Formula; System; Method; Remark; log10 of the net rate per site in s⁻¹ at 150 °C, ignoring competing reactions; log10 of the net rate per site in s⁻¹ at 250 °C, ignoring competing reactions; log10 of the net rate per site in s⁻¹ at 350 °C, ignoring competing reactions
methylated amorphous SiO2 (a model of SiOCH), with 2.8 Si-CH3 and 1.4 OH per nm²; "reaction C-H* + RuO4 → C-(RuO4·H)* at a full inhibitor layer of butyltrihydroxysilane (bound by Si(nBu)(OH)3 → SiC4H11O3* + H*; 2.8 per nm²), 1.45 nm² cell, gas at 10 Pa"; transition-state theory on r²SCAN+rVV10; "not checked against measurements; an unconfirmed saddle; one patch of a glass that a learned potential made; the slab may have a lower form; with estimated vibrations"; -11.8; -9.6; -8.0